First-principles data

We ran r²SCAN on Li2BaTb2Sc2Te6 [R-3m] and found that its V/N is 28 Å³ per atom.